{"formula": "Ge3Si2Sn", "sg": "Pmn2_1, orthorhombic", "case": "(100)-oriented surface, film thickness: 8.1 Å, termination: H", "xc": "DFT-PBEsol", "calculated band gap [eV]": 1.08}
{"formula": "Cl6CsRbS", "sg": "F-43m, cubic", "case": "Ga-for-S substitution (Ga_{S}), substitution level 1/4", "xc": "DFT-PBEsol", "substitution energy [eV]": -2.66}
{"formula": "Ba2IrO8RhSr2", "sg": "Amm2, orthorhombic", "xc": "DFT-PBE", "remark": "doubtful: it includes the strain energy of another functional's geometry", "energy of mixing from SrBaRhO4 and SrBaIrO4 in the I4mm structure [meV/atom]": -10.29}
{"formula": "ReTe2", "sg": "Pa-3, cubic", "xc": "PET-OMAD-S (machine-learned potential)", "volume [Å³/atom]": 22.8}
{"formula": "GeSc2Te4", "sg": "I-4m2, tetragonal", "case": "In-for-Ge substitution (In_{Ge}), substitution level 1/5", "xc": "DFT-PBE", "substitution energy [eV]": -0.08}
{"formula": "Ta2Nb2PN3", "sg": "C2", "xc": "DFT-PBEsol", "mean distance from P to its 6 nearest neighbours [Å]": 2.361, "mean distance from N to its 6 nearest neighbours [Å]": 2.288}
{"formula": "WMoGeSi3", "sg": "Amm2", "case": "neutral W-on-Mo antisite, 36-atom cell, from the pure elements", "xc": "DFT-r2SCAN", "remark": "doubtful: it includes the strain energy of another functional's geometry", "formation energy [eV]": 0.53}
{"formula": "CdMgO4Zn2", "sg": "P3m1, trigonal", "xc": "MACE-MPA-0 (machine-learned potential)", "bulk modulus [GPa]": 108}